DFT results

According to r2SCAN, a (1 0 0)-oriented surface of LiRu2B2 [Cmmm, No. 65] (remark: on (100), with the saddle 0.79 eV below the gas) has a kinetic barrier to dissociative adsorption of H2O gas with the r2SCAN meta-GGA of 0.00 eV.
According to r2SCAN, a (-1 2 1)-oriented surface of ScTi9N9 [P-1, No. 2] (remark: on (−121), with the saddle 0.39 eV below the gas) has a kinetic barrier to dissociative adsorption of H2O gas with the r2SCAN meta-GGA of 0.00 eV.